DFT results

ordered VW<sub>0.5</sub>Mo<sub>2.5</sub> (space group I4/mmm)
functional: DFT-r2SCAN
formation energy per atom: -0.10 eV per atom

Ag<sub>4</sub>As (space group I4/m)
functional: DFT-r2SCAN
bulk modulus B<sub>0</sub>: 97 GPa

Cs<sub>3</sub>Sr<sub>2</sub>CaCl<sub>9</sub> (space group P-3m1)
functional: DFT-HSE06
calculated minimum direct energy gap: 6.65 eV
calculated SOC-corrected band gap: 6.52 eV

Zr<sub>6</sub>AlAs<sub>2</sub> (space group P-62m)
functional: DFT-r2SCAN
elastic constant C<sub>11</sub>: 219 GPa
elastic constant C<sub>12</sub>: 89.9 GPa
elastic constant C<sub>13</sub>: 82.7 GPa
elastic constant C<sub>33</sub>: 174 GPa
elastic constant C<sub>44</sub>: 77.9 GPa

MgTi<sub>3</sub>S<sub>6</sub> (space group P-3m1)
functional: r²SCAN+rVV10
shortest Ti–S distance: 2.38 Å
shortest Mg–S distance: 2.54 Å

BiTiNbO<sub>6</sub> (space group P1)
functional: DFT-r2SCAN
splitting of the top two valence bands: 0.17 eV

Sr<sub>2</sub>Ca<sub>6</sub>Au (space group Fm-3m)
functional: DFT-r2SCAN
CIE 1976 lightness: 87
a* value: -3
color parameter b*: 8
C*: 9

fluorcaphite (SrCa<sub>4</sub>(PO<sub>4</sub>)<sub>3</sub>F)
functional: DFT-HSE06
calculated minimum direct energy gap: 7.51 eV
calculated SOC-corrected band gap: 7.48 eV